Crystal; Space group; System; Theory; Result
In3 S2 Se2; C2/m, monoclinic; -; r2SCAN; V/N 25.1 Å^3/atom
Bi1 S4 Sc8; I4/m, tetragonal; -; r2SCAN+rVV10; total magnetic moment per atom 0.00 μB per atom
La36 Mo5 O72 S1; P-1, triclinic; -; r2SCAN; total magnetic moment per atom 0.00 μB per atom
Ho1 Nd3 O6; R-3, rhombohedral; -; r2SCAN; "hole polaron level above the VBM 1.17 eV; self-trapping energy EST of a hole 0.47 eV"
Co1 Fe6 Si1; R-3m, rhombohedral; -; r2SCAN; "maximum local magnetic moment 2.84 μB; μ_0M_s 2.16 T; absolute value of the spin polarization at EF 20 %; min(E_non-FM) − EFM 157 meV per magnetic atom"
Sr5 Tl3; I4/mcm, tetragonal; (103) face; r2SCAN+rVV10; surface formation energy 0.60 J/m^2
Hg1 Mn1 O6 Te1; P312, trigonal; -; r2SCAN+U; "mass per unit volume 7.17 g cm⁻³; energy above the convex hull of competing phases -39 meV per atom"
Al3 Ir2; P-3m1, trigonal; (01-11) face; RPBE; "DFT-RPBE adsorption energy E_ads of C 2.745 eV; E_ads of CH3 (RPBE) 0.72 eV; E_ads(C) − E_ads(CH3) (RPBE) 2.02 eV"
B2 Pd13; P-1, triclinic; (103) face; RPBE; E_vac − EF 4.89 eV
Sm2Se2S; Cmcm; -; r2SCAN+rVV10; ΔEf -2.28 eV atom⁻¹
Bi3 In1 O6; Cmc21, orthorhombic; -; r2SCAN; "mass per unit volume 8.70 g cm⁻³; energy above the convex hull of competing phases 85 meV per atom; E_coh 3.97 eV atom⁻¹"
n = 2 Ruddlesden–Popper Sr3Ti2O7; -; -; r2SCAN; "equilibrium crystal shape (ECS) elongation 1; flatness of the Wulff construction 1.325; percentage of total facet area from the dominant form in the equilibrium morphology 40 %; mean surface energy of the equilibrium morphology 0.97 J/m^2; formation energy at a particle size of 5 nm -3.288 eV atom⁻¹; sphericity of the Wulff shape 0.88"
Pd8 Pu1; I4/mmm, tetragonal; -; r2SCAN; ΔEf -0.38 eV atom⁻¹
Al4 Ge2 Ni1 Y1; R-3m, rhombohedral; -; PBEsol; total magnetic moment per atom 0.00 μB per atom
La6As5Te; C2/m; -; PBEsol; bulk elastic modulus 70 GPa
Bi1 Sc1 Se1; Pnma, orthorhombic; -; r2SCAN; total magnetic moment per atom 0.00 μB per atom